Simulation summary

formula & case & theory & remark & n-type SBH modulation by the interfacial dopant, relative to the undoped contact [eV] \\
\hline
PdSi(001)/Si(111) interface with B substituted for Si & 1.3×10¹⁴ per cm² & DFT (r2SCAN) & the Fermi level reaches a band edge; an idealized interface; this method failed its lab check & 0.22 \\
C_N at the ZrB2(0001)/GaN(0001) interface & 2.85×10¹⁴ per cm² & DFT (r2SCAN) & a lone dopant may differ; an idealized interface; this method failed its lab check on Si and Ge & 0.03 \\
NiGe(101)/Ge(111) interface with B substituted for Ge & 1.79×10¹⁴ per cm² & DFT (r2SCAN) & the Fermi level reaches a band edge; an idealized interface; this method failed its lab check & 0.15 \\
C_P at the TiN(001)/InP(001) interface & 1.43×10¹⁴ per cm² & DFT (r2SCAN) & the Fermi level reaches a band edge; an idealized interface; this method failed its lab check on Si and Ge & 0.89 \\
La in place of Co at the interface of CoSi2(001) on Si(001), sevenfold & 0.84×10¹⁴ per cm² & DFT (r2SCAN) & another sort of site lies lower; an idealized interface; this method failed its lab check & -0.22 \\
H as an interstitial at the interface of NiSi(100) on Si(111) & 0.65×10¹⁴ per cm² & DFT (r2SCAN) & an idealized interface; this method failed its lab check & 0.00 \\
Mg_Ga substitutional defect at the TiN(111)/GaN(10-10) heterointerface & 0.76×10¹⁴ per cm² & DFT (r2SCAN) & an idealized interface; this method failed its lab check on Si and Ge & 0.20 \\
Si→Al substitution at the CoSi2(110)/Si(110) junction interface & 1.59×10¹⁴ per cm² & DFT (r2SCAN) & an idealized interface; this method failed its lab check & 0.02 \\
Cl as an interstitial at the interface of PtSi(110) on Si0.5Ge0.5(111) & 1.25×10¹⁴ per cm² & DFT (r2SCAN) & the Fermi level reaches a band edge; a lone dopant may differ; an idealized interface; this method failed its lab check & -0.02 \\
N in place of Si at the interface of MoSi2(001) on Si(110) & 0.8×10¹⁴ per cm² & DFT (r2SCAN) & another sort of site lies lower; an idealized interface; this method failed its lab check & 0.02 \\
Si→C substitution at the Pt2Si(001)/Si(001) junction interface & 0.84×10¹⁴ per cm² & DFT (r2SCAN) & another sort of site lies lower; an idealized interface; this method failed its lab check & 0.02 \\
B substituting for Si at the TiC(111)/4H-SiC(000-1) interface & 3.05×10¹⁴ per cm² & hybrid DFT (HSE06) & a lone dopant may differ; an idealized interface; the same calculation in r2SCAN failed its lab check on Si and Ge & 0.70 \\
CoSi2(001) contact to Si(001) with a seven-fold interface and boron substituted for silicon there & 0.84×10¹⁴ per cm² & DFT (r2SCAN) & another sort of site lies lower; an idealized interface; this method failed its lab check & 0.12 \\
Cl interstitial at the A-type NiSi2(111)/Si(111) interface & 0.49×10¹⁴ per cm² & DFT (r2SCAN) & another sort of site lies lower; an idealized interface; this method failed its lab check & 0.01 \\
Er3Si5(0001)/Si(111) interface with In substituted for Si & 0.65×10¹⁴ per cm² & DFT (r2SCAN) & an idealized interface; this method failed its lab check & 0.09 \\
oxygen interstitial at the Er3Si5(11-21)/Si(001) interface & 1.69×10¹⁴ per cm² & hybrid DFT (HSE06) & a coarse k-mesh; an idealized interface; the same calculation in r2SCAN failed its lab check & -0.31 \\